Calculated properties

radium (Ra), (110)-oriented film, thickness ≈ 11 Å, Hf substituted for the outermost Ra by r²SCAN => work function Φ 3.5 eV
ordered Sc0.8In0.2N (space group I4/m) by PET-OMAD-S (machine-learned potential) => GH 134.4 GPa, Young's modulus (Voigt–Reuss–Hill average) 328.4 GPa, elastic stiffness coefficient c11 366.0 GPa, elastic stiffness coefficient c12 111.8 GPa, elastic stiffness coefficient c13 113.1 GPa, elastic stiffness coefficient c33 362.2 GPa
CdPbSnS3 (space group Pm) by r²SCAN => mixing energy relative to Pb2SnS3 and Cd2SnS3 in the P21/m structure 23.62 meV per atom
ordered Ba0.5Sr0.5F2 (space group R-3m) by GGA-PBE (remark: without LO-TO splitting) => top zone-centre optical mode 288 cm⁻¹